{"compound": "rhombohedral TlLiKSb", "space_group": "R3m, rhombohedral", "method": "N12", "remark": "doubtful: the gap is so narrow that the bands may be inverted", "m_e* [m₀]": 0.27}
{"compound": "tetragonal La8Ge5Sn", "space_group": "I-4, tetragonal", "system": "neutral Sn(Ge) (site 1 of 2), vs. pure elements, 28 atoms/cell", "method": "SevenNet-0 (machine-learned potential)", "ΔE_f [eV]": 0.20}